Crystal & Theory & Result \\
\hline
phosphorus diffusing via Si⁰–Si³⁺–O at the SiO2/Si(111) interface strained by -8.5% (model A, entry 13: d(Si–Si) = 2.34 Å, ∠Si–O–Si = 133°) & PET-MAD (a learned potential) & formation energy with respect to the atom in crystalline silicon 2.23 eV; total-energy change for the migration step 2.79 eV \\
C moving between two O atoms bonded to the same Si⁴⁺ at the Si(110)/SiO2 interface (model A, around site 28, with Si–O–Si angles of 143° and 150°) & PET-MAD (a learned potential) & formation energy with respect to the atom in crystalline silicon 4.68 eV; total-energy change for the migration step 0.0864 eV \\
single arsenic diffusion step following the S–Si⁴⁺–O route around site 14 in model D of the Si(111)–SiO2 boundary (substitutional S at one O position, 133° and 164° Si–O–Si angles) & PET-MAD (a learned potential) & formation energy with respect to the atom in crystalline silicon 4.38 eV; total-energy change for the migration step 0.320 eV \\
O–Si⁴⁺–O hop of Te around site 105 (∠Si–O–Si = 144° and 167°) in a-SiO2 with one V_O at strain ε = -1.0% & PET-MAD (a learned potential) & formation energy with respect to the atom in crystalline silicon 2.30 eV; total-energy change for the migration step -0.259 eV \\
Ga hopping along Si¹⁺-Si¹⁺-O at a Si(110)/SiO2 interface, model A (entry 61: Si-Si 2.31 Å, Si-O-Si 150°) & PET-MAD (a learned potential) & formation energy with respect to the atom in crystalline silicon 2.09 eV; hopping barrier 1.12 eV \\
O migration along O–Si⁴⁺–O in amorphous SiO2 (model E, site 1, ∠Si–O–Si = 112° and 160°) & PET-MAD (a learned potential) & formation energy with respect to the atom in crystalline silicon 4.86 eV; hopping barrier 2.14 eV \\
C diffusion via Sn(Si⁰ site)→Si³⁺→O in Si(110)/SiO2 interface model G (entry 7, d(Si–Si) = 2.42 Å, ∠Si–O–Si = 128°) at a strain of -2.0% & r²SCAN (CP2K, relaxed) & formation energy with respect to the atom in crystalline silicon 1.78 eV; total-energy change for the migration step 1.77 eV \\
Ge hopping along Si³⁺-O-Si⁴⁺ at a Si(111)/SiO2 interface, model A (across 3: Si-O-Si 124°) at -5.0% strain & PET-MAD (a learned potential) & formation energy with respect to the atom in crystalline silicon 4.73 eV; total-energy change for the migration step 0.640 eV \\